Task: estimate the r2SCAN on r2SCAN+rVV10 geometries result for a C atom (bonded to 3 H and C; C-C 1.52 Å) of intact adsorbed AlEt3 on fluorinated (-111) facet of m-HfO2 (θ_F = 18.3 nm⁻²) (coverage 0.76 per nm²) (remark: the surface is metastable, as it has a lower form; partly dissociated, with a bond stretched by over 18%; a bond of the surface opens).
Answer: Bader charge of C (ground state) -0.01 e, Bader charge of C (with the core hole, counting its charge) -1.11 e and adsorbate's gain of Bader electrons with the core hole (which overstates the charge transfer) 0.16

Q: What does r2SCAN on r2SCAN+rVV10 geometries give for a C atom (in a molecule with no bond to the surface; bonded to 3 H and N; one of 8 alike) of intact adsorbed Mo(NMe2)4 on (101) surface of α-cristobalite SiO2 with a single-silanol density of 4.9 nm⁻² (coverage 0.61 per nm²)?
A: The Bader charge of C (ground state) is 0.33 e, the Bader charge of C (with the core hole, counting its charge) is -0.78 e, the adsorbate's gain of Bader electrons with the core hole (which overstates the charge transfer) is 0.05 and the range of the initial-state C 1s shifts over the like atoms (highest less lowest) is 0.32 eV.

Task: estimate the r2SCAN on r2SCAN+rVV10 geometries result for a C atom (bonded to 3 H and O) of intact adsorbed Hf(MeCp)2Me(OMe) on Ru(0001) slab with an ordered (2×2) overlayer of O adatoms in threefold hcp positions (¼ monolayer) (coverage 0.57 per nm²) (remark: at best metastable, as a reacted form is lower).
Answer: Bader charge of C (ground state) 0.50 e, Bader charge of C (with the core hole, counting its charge) -0.61 e and adsorbate's gain of Bader electrons with the core hole (which overstates the charge transfer) 0.42